Simulation summary

Task: estimate the ωB97X-D3(BJ) result for gaseous Ir(iPr-amd)(C2H4)⁺ (doublet, cation of: (N,N'-diisopropylacetamidinato)(ethylene)iridium).
Answer: charge on the Ir atom from Hirshfeld population analysis (HPA) 0.36 e, Hirshfeld charge on the N,N'-di-iso-propylacetamidinate 0.53 e, Hirshfeld group charge of the ethene (C2H4) moiety 0.11 e, integrated spin density on the Ir atom (Hirshfeld partitioning) 0.67, Hirshfeld spin population on the N,N'-diisopropylacetamidinato ligand 0.33 and Hirshfeld spin population of the ethene ligand 0.00

Task: estimate the rev-vdW-DF2 with HSE06 band edges result for Pb replacing Sb (Pb_{Sb}) in monoclinic BiSbTe3 (space group #10) (an ordered alloy, with the pure elements as reservoirs) (remark: an unsure finite-size correction; not checked against measurements).
Answer: defect formation enthalpy with the Fermi energy at midgap -0.47 eV and lowest-formation-energy charge state at midgap -1 e

Q: What does optB88-vdW on rev-vdW-DF2 geometries give for an ordered monolayer of the alkyne C12H5F17 (R-C≡CH → RCC* + ½ H2, R = 1H,1H,2H,2H-perfluorodecyl) on bare Ru(0001) (2.27 molecules per nm², 1 per cell) (remark: this kind of calculation missed its lab check; such changes were mostly too negative; noisy by about 0.05 eV)?
A: The work-function modification Δϕ due to the coating is 0.25 eV.

Task: estimate the RPBE on rescaled r²SCAN geometries result for a free-standing 1.13 nm thick (110) film of tetragonal MoSi2 (space group #139) (5 atomic layers, with 5.6 Cl atoms/nm² adsorbed in an ordered layer on the top face, 300 K, current along [1-1-1]) (remark: not checked against measurements).
Answer: width-normalised ballistic conductance for a chemical potential shift of -0.2 eV 5.50 G₀/nm, width-normalised ballistic conductance for a chemical potential shift of -0.1 eV 5.24 G₀/nm, width-normalised ballistic conductance for a chemical potential shift of +0.1 eV 5.52 G₀/nm and width-normalised ballistic conductance for a chemical potential shift of +0.2 eV 5.27 G₀/nm

Task: estimate the r²SCAN+rVV10 result for a free-standing (-111) film of 5 cation layers cut from monoclinic (P21/c) HfO2 (with 1 HF taken up on each face per 44 Å² cell) (remark: not checked against measurements; sensitive to the arrangement of H; the k-mesh can miss a band edge).
Answer: electron affinity from the bulk CBM, averaged over both surfaces 2.33 eV

Task: estimate the RPBE + harmonic transition-state theory on rescaled r²SCAN geometries and vibrations result for O migration by the interstitial mechanism in ZrC (space group Fm-3m) (at rest O takes a site of C and pushes that atom out, under 1 bar of O2, as if the solution stayed dilute and no compound formed) (remark: not checked against measurements; reaching this path from the most stable site may cost more; beyond the dilute limit, so only a formal value).
Answer: log₁₀[Φ/(atoms m⁻¹ s⁻¹)] at 100 °C -2.3, log₁₀[Φ/(atoms m⁻¹ s⁻¹)] at 400 °C 6.7 and log₁₀[Φ/(atoms m⁻¹ s⁻¹)] at 800 °C 11.0

Q: What does HSE06 hybrid DFT give for C replacing Y (C_{Y}) in rhombohedral YOF (remark: the host's gap may be too narrow; this method missed its lab check)?
A: The (3-/4-) transition level above the valence band is 5.58 eV and the (3-/4-) transition level below the conduction band is 1.06 eV.

Task: estimate the r²SCAN with HSE06 band edges result for Ba on Zn's site in Zn4SeS3 (space group P-43m) (an ordered alloy) (remark: a further charge may be stable).
Answer: highest stable charge q 1 e and minimum stable charge q_min 0.00 e

Q: What does r2SCAN meta-GGA give for Co_i in amorphous GeS2 (charge +1, mean over cells' lowest sites) (remark: this method missed its lab check; a learned potential made the glass; the guest binds to a flaw of the glass in some cells; charge or spin leaves the guest in some cells)?
A: The distance from Co to its nearest neighbor is 2.29 angstrom.

Task: estimate the r2SCAN meta-GGA result for Si at the Σ13 (510)[001] STGB in fcc Cu (one solute atom per 0.98 nm²) (remark: only its sign was checked against measurements).
Answer: effect of solute on work of separation, per solute atom, Rice-Wang (positive = cohesion-enhancing, negative = embrittling), ground-state solute site on either fracture surface -0.11 eV and change in work of separation per area, solute in the most favourable surface site on either side of the fracture -0.02 J m-2

Q: What does HSE06 + one-dimensional multiphonon theory give for Cu replacing Zr (Cu_{Zr}) in monoclinic ZrO2 (space group #14) (net spin 1 μB at charge -2 and 0 μB at charge -3) (remark: such values missed their lab check badly, and real capture can be far faster)?
A: The σn(T = 300 K) for direct multiphonon capture of an electron at a defect of charge -2 is 1.5e-19 cm², the σn(T = 150 K) for direct multiphonon capture of an electron at a defect of charge -2 is 1.3e-20 cm², the σn(T = 450 K) for direct multiphonon capture of an electron at a defect of charge -2 is 4.1e-19 cm², the electron capture coefficient Cn at 300 K by direct multiphonon capture, initial charge state -2 is 9.8e-13 cm³/s and the apparent activation energy for thermally activated electron capture, from σn(T) near 300 K, capture at charge -2 is 0.07 eV.

Q: What does transition-state theory with Eckart tunneling on PW6B95-D3(BJ)//ωB97X-D3(BJ) give for the gas-phase ligand exchange SiH2(CH3)(N(CH3)2) + BH3 → SiH3N(CH3)2 + BH2CH3 (remark: not checked against measurements)?
A: The log10 rate constant (cm3 molecule-1 s-1, 100 °C, high-P limit) is -17.2, the log10 rate constant (cm3 molecule-1 s-1, 200 °C, high-P limit) is -16.6, the log10 rate constant (cm3 molecule-1 s-1, 300 °C, high-P limit) is -16.2 and the log10 rate constant (cm3 molecule-1 s-1, 400 °C, high-P limit) is -15.8.

Q: What does optB86b-vdW give for a bilayer of WSiGeN4 (N-Si-N-W-N-Ge-N from the bottom) sliding from AbBcBbA BcCaCcB to AbBcBbA CaAbAaC stacking (sites lettered from the bottom, anions in capitals) (remark: not checked against measurements; this method probably binds layers somewhat too strongly)?
A: The interlayer binding energy (in AbBcBbA CaAbAaC stacking) is 27.17 meV/Å², the sliding barrier (out of AbBcBbA CaAbAaC stacking) is 16.34 meV per unit cell, the sliding barrier per area (out of AbBcBbA CaAbAaC stacking) is 2.157 meV/Å² and the sliding barrier (out of AbBcBbA BcCaCcB stacking) is 10.58 meV per unit cell.

Q: What does HSE06 ΔSCF on r²SCAN+rVV10 geometries give for an F atom (in a molecule with no bond to the surface; bonded to Cl) of intact adsorbed ClF3 on α-cristobalite SiO2(101) surface with 2.4 OSi(CH3)3 and 2.4 OH groups per nm² (coverage 0.61 per nm²) (remark: its lab check passed, but had no case like this; one of several forms of this termination; at best metastable, as a reacted form is lower; less sure, as electrons probably drifted into a level that the hole pulls down; a charge-transfer final state, so the main line may lie higher)?
A: The binding energy Eb of the fluorine 1s level with respect to the vacuum level of the surface without adsorbates (calibrated to one measured line) is 692.34 eV.

Task: estimate the r²SCAN+rVV10 result for a substrate-free Hf0.5Zr0.5O2 film with a thickness of 8 cation layers, cut parallel to the (101) plane of the polar Pca21 crystal (polar axis c, Hf and Zr in alternate planes, with 1 × (O replaced by 2 Cl) on each face per 37 Å² cell) (remark: not checked against measurements; it may have no barrier to the lower form; only metastable).
Answer: relative change in interlayer spacing from the bulk value for cation layers 1 and 2 (layer 1 at the positive face of the polarisation) -11.2 %, relative change in interlayer spacing from the bulk value for cation layers 2 and 3 (layer 1 at the positive face of the polarisation) 3.7 %, relative change in interlayer spacing from the bulk value for cation layers 3 and 4 (layer 1 at the positive face of the polarisation) 2.9 %, relative change in interlayer spacing from the bulk value for cation layers 4 and 5 (layer 1 at the positive face of the polarisation) 1.1 %, relative change in interlayer spacing from the bulk value for cation layers 5 and 6 (layer 1 at the positive face of the polarisation) -0.7 % and relative change in interlayer spacing from the bulk value for cation layers 6 and 7 (layer 1 at the positive face of the polarisation) 6.0 %

Task: estimate the LAK on r²SCAN+rVV10 geometries result for Te-site-doped 2H-MoTe2 (P63/mmc) with an atomic ratio N/(Te + N) of 2.08% (5.4×10²⁰ cm⁻³) (bulk layered crystal, periodic array of neutral dopants, at the undoped r2SCAN+rVV10 lattice, no spin-orbit coupling) (remark: not checked against measurements; its carriers are neither clearly free nor bound; the valence band edge is ill-defined).
Answer: calculated ⟨E⟩ − Ev of the majority-spin impurity band in the bandgap 0.07 eV, calculated onset of the in-gap majority-spin impurity band (VBM set to zero) -0.03 eV, calculated height of the majority-spin in-gap dopant band top above the VB edge 0.17 eV, occupied fraction of the impurity-derived majority-spin gap states 97 %, fraction of the majority-spin in-gap impurity band localized on N 7 % and total projected weight on N's neighbors of the in-gap impurity states in the majority spin channel 15 %

Task: estimate the r²SCAN+rVV10//rev-vdW-DF2 result for SiH3Cl* dissociation to SiH2Cl* + H* on the Ru/Si termination of CsCl-type RuSi(110), Si-precovered at 14.4 nm⁻² (0.97 nm² cell) (remark: the same calculation in rev-vdW-DF2 missed its lab check on clean surfaces' barriers).
Answer: transition-state energy relative to the adsorbed reactant 0.73 eV and saddle-point energy with respect to the gaseous reactant 0.41 eV

Task: estimate the DD-PBE0 on HSE06 geometries result for Os on Al's site in wurtzite AlN (space group P63mc) (charge +3, spin 1, about C3v symmetry, nucleus: Al with 4 N at 1.85 to 2.00 Å, 3.21 Å from the atom with the most spin, mean of 6 alike).
Answer: ²⁷Al quadrupolar coupling constant 12.3 MHz and local spin population from Voronoi analysis 0.010 electrons

Task: estimate the r²SCAN with a full core hole result for an O atom (neighbours Ga at 1.82 Å (which has 5 O), Ga at 1.94 Å (5 O), In at 2.18 Å (6 O)) in non-crystalline InGaZnO4 formed by cooling at 270 kelvin per picosecond (defect-free, quenched sample 5, rearranged to a lower form, 1 eV broadening, energy scale calibrated to ZnO's measured peak) (remark: such values missed their lab check; a learned potential made the glass).
Answer: onset energy of the oxygen K-edge NEXAFS spectrum at the 0.25 Mb level 532.24 eV, spectral centroid Ec of the oxygen K-edge absorption in the range 528 to 548 eV 538.72 eV, photon energy of the 1st of 2 absorption maxima at the oxygen K edge 534.0 eV and hν at the 2nd of 2 O K-edge absorption maxima 539.3 eV

Q: What does transition-state theory on RPBE//r²SCAN+rVV10 give for the etch step (*N)Si(OH)3 + H2O(g) → *NH + Si(OH)4(g) (H2O breaking the last Si-N back bond; once the site has reacted with 2 H2O) on amorphous Si3N4 with 4.3 NH2 and 4.3 NH per nm² (at the Si that starts bonded to O at 1.62, O at 1.64, O at 1.64 and N at 1.75 Å, whose 1.75 Å bond breaks, 1.16 nm² cell) (remark: r2SCAN+rVV10 missed its lab check on barriers; its edge-sharing tetrahedra may be unusually reactive; one patch of a glass that a learned potential made; one site of one small amorphous model; the surface is metastable, as it has a lower form)?
A: The log10 of the rate constant in s⁻¹ for reaction from the adsorbed state at 25 °C is -16.9.

Q: What does r²SCAN+rVV10 give for an isolated Ta adatom on W(110) under 1.5% biaxial tensile strain (remark: this method missed its lab check on metal adatoms)?
A: The adatom binding energy relative to the free atom (negative = bound) is -7.557 eV.

Q: What does optB88-vdW on rev-vdW-DF2 geometries give for an ordered monolayer of the carboxylic acid C7H6O2 (R-COOH → RCOO* + ½ H2, R = phenyl) on bare Re(0001) surface (5.08 molecules per nm², 2 per cell) (remark: not checked against measurements)?
A: The per-molecule reaction energy ΔEr (from the uncoated surface and gaseous reactant, ΔEr < 0 favorable) is -2.06 eV.

Task: estimate the ωB97X-D3(BJ) result for the first-order saddle point along the gas-phase oxidative-addition pathway from MoCl4 + Cl2 to MoCl6 (triplet path).
Answer: modulus of the imaginary frequency ω‡ 770 cm^-1, Hirshfeld fragment charge (first reactant) -0.11 e and total spin population on the atoms of the first reactant 1.58

Q: What does BEEF-vdW + harmonic transition-state theory on rescaled rev-vdW-DF2 geometries and vibrations give for outward F diffusion at CoSi2(110) (Co/Si termination) (1.2 F atoms/nm², from its most stable site up to 2.15 Å deep to that on the surface) (remark: not checked against measurements)?
A: The log10 k (k in s⁻¹) at 200 °C is 10.7, the log10 k (k in s⁻¹) at 300 °C is 11.1 and the log10 k (k in s⁻¹) at 400 °C is 11.3.